At the DFT (r2SCAN) level, Zr2HfBa3O9 in #164 (shear strain of +2.25% between the [0001] and [11-20] directions) shows a wavenumber of the lowest-lying optical phonon at the Brillouin zone centre (negative if imaginary) of 87.19 cm^-1. At the PET-MAD-S 1.6 (machine-learned potential) level, CdCsSb in #129 shows a wavenumber of the lowest-lying optical phonon at the Brillouin zone centre (negative if imaginary) of 45.26 cm^-1. At the PET-MAD-S 1.6 (machine-learned potential) level, AgBa2LiSb2 in #187 shows a bulk modulus B of 37 GPa. According to PET-OMAD-S (machine-learned potential), Ba2AgO2F in R-3m has a C44 of 11.63 GPa, a ν (Hill average) of 0.375, a speed of sound (longitudinal, polycrystalline) of 3.525 km/s, a polycrystalline transverse sound velocity of 1.578 km/s and a Θ_D (elastic) of 188.5 K. At the SevenNet-0 (machine-learned potential) level, ZnMoZrHf in #99 (remark: without LO-TO splitting) shows a highest Γ-point phonon frequency of 168 cm^-1. At the DFT (PBEsol) level, Zn3Ag2 in #166 shows a cell volume per atom of 15 Å³ per atom. At the DFT (r2SCAN) level, AgCu4Y in #216 shows a resistivity ρ at 300 K of 28 uOhm cm. At the DFT-LDA level, ZnRb2Cl4 in #139 shows a formation enthalpy of -1.8 eV atom⁻¹. At the DFT (r2SCAN) level, AgCaBaNaBr6 in #146 shows a highest zone-center phonon frequency of the computed cell of 187.0 cm^-1. According to DFT (PBEsol), HgSbOSe in #5 has a formation enthalpy of -0.6 eV atom⁻¹. According to r²SCAN+D3(BJ), MgCd4S4Se in #160 (+2.4% biaxial strain in (11-20), no Poisson relaxation) has an elastic strain energy of 11.70 meV/atom and a direction-averaged in-plane stress σ_ip (positive for tension) of 2.969 GPa. At the hybrid DFT (HSE06) level, MgBe3SeTe3 in #160 (remark: doubtful: it includes the strain energy of another functional's geometry) shows a formation enthalpy of -0.6 eV atom⁻¹. According to r²SCAN+D3(BJ), TiSiC2 in R3m (+2% biaxial strain in the (0001) plane) has a calculated E_g^dir of 1.429 eV. According to hybrid DFT (HSE06), SnHfZr in #129 has a DOS near E_F (about ±0.2 eV) of 0.607 states/eV per atom. At the rVV10 level, As4Se5 in #11 (P = 1.5 GPa) shows a calculated E_g^dir of 0.877 eV. At the DFT (r2SCAN) level, Zn3MnZr2 in #166 shows a net magnetic moment μ of 0.0 μ_B/atom. At the AM05 level, Al3Ti6C2N in #8 ((010)-plane biaxial strain: +2.4%) shows a cell volume per atom of 14 Å³ per atom. At the PBEsol+SOC level, Cd4Mg2STe5 in P3m1 (remark: doubtful: it includes the strain energy of another functional's geometry) shows a formation enthalpy of -0.6 eV atom⁻¹. According to DFT-LDA, ordered Zr2In0.5Al0.5 in #187 has a cell volume per atom of 20 Å³ per atom. According to mBEEF, InAl2Co6Hf3 in #71 (remark: doubtful: it includes the strain energy of another functional's geometry) has a formation enthalpy of -0.6 eV atom⁻¹. At the r²SCAN+D4 level, BaKSF in #129 shows a calculated E_g of 3.1 eV. According to r²SCAN-L, Ni2TiHfGe4 in #99 (P = 10 GPa) has a DOS near E_F (about ±0.2 eV) of 0.655 states/eV per atom. At the DFT (PBEsol) level, CdZnSrF6 in #149 shows a cell volume per atom of 15 Å³ per atom. At the AM05 level, NiCoZrSi2 in #119 shows a net magnetic moment μ of 0.0 μ_B/atom.